DFT results

Crystal, System, Method, Remark, ¹⁷O quadrupole coupling C_Q (eQV_zz/h) [MHz]
low-density amorphous InGaZnO4 (5.24 g/cm³), "O atom (bonded to 1 In, 1 Ga and 1 Zn; 3.36 Å from the defect) at an O vacancy (charge +2; the missing O was bonded to 2 Ga and 2 Zn; nearest metals Zn at 1.8 Å, Zn at 2.5 Å, Ga at 2.5 Å, Ga at 2.6 Å and Zn at 3.5 Å)", LAK on r²SCAN geometries, such values missed their lab check; a learned potential made the glass; includes a lasting rearrangement of the glass, 4.99